{"compound": "ZnAg2Pd2", "space_group": "I4/mmm", "method": "DFT (PBEsol)", "DOS near EF (about ±0.2 eV) [states/eV per atom]": 0.244, "Hill shear modulus [GPa]": 50.49, "VRH Young's modulus [GPa]": 136.1, "elastic stiffness constant C11 [GPa]": 210.5, "elastic stiffness constant C12 [GPa]": 100.3, "elastic stiffness constant C13 [GPa]": 136.1}
{"compound": "Ir3Zr2Mg", "space_group": "P4/mmm", "method": "BEEF-vdW", "DOS near EF (about ±0.2 eV) [states/eV per atom]": 0.515}
{"compound": "Lu3GeS2", "space_group": "P-3m1", "method": "WC", "DOS near EF (about ±0.2 eV) [states/eV per atom]": 0.290}
{"compound": "Ti2VSe4Te2", "space_group": "C2/m", "method": "TPSS", "DOS near EF (about ±0.2 eV) [states/eV per atom]": 0.504, "spin polarisation of the electronic states near the Fermi level [%]": 60.82, "largest local magnetic moment (spin contribution) [μ_B]": 1.371}
{"compound": "SnScLa2N", "space_group": "P4/mmm", "method": "TM", "remark": "doubtful: the average over energy may be far from the value at the Fermi level itself, and can even change the other way", "DOS near EF (about ±0.2 eV) [states/eV per atom]": 0.889}
{"compound": "AlMgY", "space_group": "Imma", "system": "lattice fixed to that of CaMgAl", "method": "HISS", "DOS near EF (about ±0.2 eV) [states/eV per atom]": 0.582}
{"compound": "SnAu2Ba2As", "space_group": "P-6m2", "method": "DFT (PBEsol)", "DOS near EF (about ±0.2 eV) [states/eV per atom]": 0.548, "intraband plasma frequency ωp (isotropic average) [eV]": 3.006, "unscreened plasma energy in the basal plane [eV]": 3.643, "c-axis Drude plasma frequency [eV]": 0.748, "product of resistivity and electron mean free path, averaged over directions [10⁻¹⁶ Ω m²]": 29.14, "resistivity–mean free path product in the basal plane [10⁻¹⁶ Ω m²]": 20.98}
{"compound": "V2CSn MAX phase", "method": "mBEEF", "DOS near EF (about ±0.2 eV) [states/eV per atom]": 0.711}
{"compound": "PdSn", "space_group": "Pnma", "method": "TM", "remark": "doubtful: the cell isn't fully relaxed", "DOS near EF (about ±0.2 eV) [states/eV per atom]": 0.235}
{"compound": "ZnPt2Sc", "space_group": "P4/mmm", "method": "WC+SOC", "DOS near EF (about ±0.2 eV) [states/eV per atom]": 0.261, "average Fermi velocity [10⁵ m/s]": 7.303}
{"compound": "Pt2Rh", "space_group": "Immm", "method": "optB86b-vdW", "DOS near EF (about ±0.2 eV) [states/eV per atom]": 1.945, "average Fermi velocity [10⁵ m/s]": 3.505}
{"compound": "TiTaC", "space_group": "Cm", "system": "lattice fixed to that of TaVC", "method": "HSE06 hybrid DFT", "DOS near EF (about ±0.2 eV) [states/eV per atom]": 0.379}
{"compound": "PtZrS3Te", "space_group": "P3m1", "method": "DFT-LDA", "DOS near EF (about ±0.2 eV) [states/eV per atom]": 0.233}
{"compound": "AlGa4NSb4", "space_group": "R3m", "method": "TPSS", "DOS near EF (about ±0.2 eV) [states/eV per atom]": 0.135}
{"compound": "TaNb3Mo4", "space_group": "Pmmm", "method": "HISS", "remark": "doubtful", "DOS near EF (about ±0.2 eV) [states/eV per atom]": 0.527}
{"compound": "AlMg4", "space_group": "I4/m", "method": "r2SCAN meta-GGA", "DOS near EF (about ±0.2 eV) [states/eV per atom]": 0.382}
{"compound": "VZrTi2Ge2", "space_group": "P-4m2", "method": "HSE06 hybrid DFT", "DOS near EF (about ±0.2 eV) [states/eV per atom]": 0.601}
{"compound": "IrRu2", "space_group": "I4/mmm", "system": "on the lattice of IrPt2", "method": "DFT (PBEsol)", "DOS near EF (about ±0.2 eV) [states/eV per atom]": 1.065, "average Fermi velocity [10⁵ m/s]": 5.291, "intraband plasma frequency ωp (isotropic average) [eV]": 8.545, "unscreened plasma energy in the basal plane [eV]": 8.844, "c-axis Drude plasma frequency [eV]": 7.912, "product of resistivity and electron mean free path, averaged over directions [10⁻¹⁶ Ω m²]": 4.741}
{"compound": "Au2TiMg", "space_group": "P6_3/mmc", "method": "PBEsol+SOC", "DOS near EF (about ±0.2 eV) [states/eV per atom]": 0.596}
{"compound": "Ni7Co", "space_group": "Fm-3m", "method": "DFT-LDA", "remark": "doubtful", "DOS near EF (about ±0.2 eV) [states/eV per atom]": 1.522}
{"compound": "GaPtTa", "space_group": "P6_3/mmc", "method": "r2SCAN+SOC", "DOS near EF (about ±0.2 eV) [states/eV per atom]": 0.622}
{"compound": "Ga5RhZr3", "space_group": "P-62m", "method": "rev-vdW-DF2", "DOS near EF (about ±0.2 eV) [states/eV per atom]": 0.391}
{"compound": "Fe5W3", "space_group": "P4/mmm", "system": "at a pressure of 1.5 GPa", "method": "LDA (VWN)", "DOS near EF (about ±0.2 eV) [states/eV per atom]": 0.877, "spin polarisation of the electronic states near the Fermi level [%]": 3.53, "largest local magnetic moment (spin contribution) [μ_B]": 1.980}
{"compound": "Ti5VAu2", "space_group": "P-4m2", "method": "mBEEF", "DOS near EF (about ±0.2 eV) [states/eV per atom]": 0.756}
{"compound": "AlInZr2", "space_group": "P4/mmm", "method": "DFT-LDA", "DOS near EF (about ±0.2 eV) [states/eV per atom]": 0.699, "average Fermi velocity [10⁵ m/s]": 4.155}
{"compound": "Ni3Si", "space_group": "Pm-3m", "system": "+6.75% shear strain between [110] and [001]", "method": "WC", "DOS near EF (about ±0.2 eV) [states/eV per atom]": 0.546, "average Fermi velocity [10⁵ m/s]": 1.549, "E(ε) − E(0) [meV atom⁻¹]": 23.18, "shearing stress (τ) [GPa]": 10.99}
{"compound": "Mo2LaSi2C", "space_group": "P4/mmm", "system": "+2.4% strain applied along the [110] axis", "method": "HSE06 hybrid DFT", "DOS near EF (about ±0.2 eV) [states/eV per atom]": 0.322, "E(ε) − E(0) [meV atom⁻¹]": 7.127, "applied uniaxial stress (σ > 0 for tension) [GPa]": 5.501}
{"compound": "InCu2Ba2", "space_group": "Immm", "system": "lattice fixed to that of Ba2Ag2In", "method": "HSE06 hybrid DFT", "DOS near EF (about ±0.2 eV) [states/eV per atom]": 0.622}
{"compound": "CuAu", "space_group": "P2_13", "method": "r2SCAN+SOC", "DOS near EF (about ±0.2 eV) [states/eV per atom]": 0.339}
{"compound": "Sn2Mg2Sr", "space_group": "I4/mmm", "system": "+1.2% strain applied along the [110] axis", "method": "HSE06 hybrid DFT", "DOS near EF (about ±0.2 eV) [states/eV per atom]": 0.236, "E(ε) − E(0) [meV atom⁻¹]": 0.560, "applied uniaxial stress (σ > 0 for tension) [GPa]": 0.526}
{"compound": "Ni5SbTe2", "space_group": "I4/mmm", "system": "at a pressure of 2 GPa", "method": "LDA (VWN)", "DOS near EF (about ±0.2 eV) [states/eV per atom]": 0.705}
{"compound": "Co4Al3Ge", "space_group": "P4/mmm", "system": "-3% biaxial strain in the (001) plane, other dimensions held", "method": "optB86b-vdW", "DOS near EF (about ±0.2 eV) [states/eV per atom]": 0.491, "spin polarisation of the electronic states near the Fermi level [%]": 11.70, "largest local magnetic moment (spin contribution) [μ_B]": 0.484}